orthorhombic MoCoB (Pnma), structure optimized with r2SCAN, axes chosen so that c > a > b by DFT-HSE06 -> mean Fermi velocity v_F 3.89 ×10⁵ m/s
tetragonal LaRuGe3 (I4mm), relaxed using the r2SCAN functional by r2SCAN with spin–orbit coupling -> mean Fermi velocity v_F 5.86 ×10⁵ m/s
Ti2Cd (I4/mmm), r2SCAN structure by LAK -> mean Fermi velocity v_F 4.32 ×10⁵ m/s
orthorhombic SrZnSb2 (Pnma), r2SCAN-relaxed structure, b < c < a by DFT-PBEsol (remark: without dispersion, so weakly bound layers or chains may lie too far apart; its Fermi surface is small, so slight doping could change this greatly) -> mean Fermi velocity v_F 5.57 ×10⁵ m/s
CuNbTe2 (P21/m), r2SCAN structure, axes b < a < c by DFT-PBEsol -> mean Fermi velocity v_F 3.35 ×10⁵ m/s
orthorhombic iodine (Immm), r2SCAN-relaxed structure, a < b < c by r2SCAN with spin–orbit coupling (remark: without dispersion, so weakly bound layers or chains may lie too far apart; the lattice has imaginary phonons at 295 K in one or more functionals) -> mean Fermi velocity v_F 12.2 ×10⁵ m/s
tetragonal LaRhSi3 (I4mm), relaxed using the r2SCAN functional by DFT-r2SCAN -> mean Fermi velocity v_F 6.30 ×10⁵ m/s
rhombohedral Li2AgGe (R-3m), relaxed using the r2SCAN functional by LAK -> mean Fermi velocity v_F 9.48 ×10⁵ m/s
AuCd-type MoPt, structure optimized with r2SCAN, axes chosen so that c > a > b by DFT-r2SCAN -> mean Fermi velocity v_F 5.50 ×10⁵ m/s
Y2AlGe3 (Pnma), r2SCAN structure, axes b < a < c by r2SCAN with spin–orbit coupling -> mean Fermi velocity v_F 4.67 ×10⁵ m/s
SrNiIn4 (Cmcm), r2SCAN structure, axes a < c < b by DFT-r2SCAN -> mean Fermi velocity v_F 8.16 ×10⁵ m/s
ZrSn2 (Fddd), r2SCAN structure, axes a < b < c by r2SCAN with spin–orbit coupling -> mean Fermi velocity v_F 8.00 ×10⁵ m/s
LuCoGe2 (Cmcm), r2SCAN structure, axes a < c < b by DFT-r2SCAN -> mean Fermi velocity v_F 6.32 ×10⁵ m/s
ZrNiGa (P-62m), r2SCAN structure by DFT-r2SCAN -> mean Fermi velocity v_F 4.24 ×10⁵ m/s
Zr2PbC (P63/mmc), r2SCAN structure by r2SCAN with spin–orbit coupling -> mean Fermi velocity v_F 6.56 ×10⁵ m/s
orthorhombic NbNiB (Cmcm), relaxed using the r2SCAN functional, c the shortest axis and b the longest by DFT-PBEsol -> mean Fermi velocity v_F 3.60 ×10⁵ m/s
cubic MgCuSn (F-43m), relaxed using the r2SCAN functional by r2SCAN with spin–orbit coupling -> mean Fermi velocity v_F 10.8 ×10⁵ m/s
triclinic Lu4B3C4 (P-1), r2SCAN-relaxed structure, a < b < c by DFT-r2SCAN -> mean Fermi velocity v_F 6.32 ×10⁵ m/s
hexagonal BaPd5 (P6/mmm), relaxed using the r2SCAN functional by LAK -> mean Fermi velocity v_F 4.07 ×10⁵ m/s
LaPd2Ge2 (I4/mmm), r2SCAN structure by DFT-HSE06 -> mean Fermi velocity v_F 8.35 ×10⁵ m/s
Pt5HgP (P4/mmm), r2SCAN structure by DFT-PBEsol -> mean Fermi velocity v_F 5.67 ×10⁵ m/s
nickeline (nickel arsenide) (P6_3/mmc), relaxed using the r2SCAN functional by DFT-PBEsol (remark: the lattice has imaginary phonons at 295 K in one or more functionals) -> mean Fermi velocity v_F 7.02 ×10⁵ m/s
BiPdSe (P213), r2SCAN structure by DFT-r2SCAN -> mean Fermi velocity v_F 4.53 ×10⁵ m/s
C14 LaOs2, relaxed using the r2SCAN functional by DFT-r2SCAN -> mean Fermi velocity v_F 3.51 ×10⁵ m/s
cubic MoZn7 (Fm-3m), relaxed using the r2SCAN functional by r2SCAN with spin–orbit coupling -> mean Fermi velocity v_F 6.54 ×10⁵ m/s
pyrite-type rhodium ditelluride, relaxed using the r2SCAN functional by r2SCAN with spin–orbit coupling -> mean Fermi velocity v_F 4.57 ×10⁵ m/s
tetragonal YPd2O4 (I4_1/a), relaxed using the r2SCAN functional by LAK -> mean Fermi velocity v_F 4.40 ×10⁵ m/s
hexagonal ScAuGe (P6_3mc), relaxed using the r2SCAN functional by LAK -> mean Fermi velocity v_F 4.38 ×10⁵ m/s
SrHg2Sn2 (C2/m), r2SCAN structure, axes b < c < a by DFT-HSE06 -> mean Fermi velocity v_F 7.78 ×10⁵ m/s
tetragonal CaCu2Si2 (I4/mmm), relaxed using the r2SCAN functional by DFT-r2SCAN -> mean Fermi velocity v_F 8.80 ×10⁵ m/s
Heusler Pd2HfAl, relaxed using the r2SCAN functional by DFT-PBEsol (remark: the lattice has imaginary phonons at 295 K in one or more functionals) -> mean Fermi velocity v_F 5.14 ×10⁵ m/s
ZrIrSn (P-62m), r2SCAN structure by r2SCAN with spin–orbit coupling -> mean Fermi velocity v_F 6.28 ×10⁵ m/s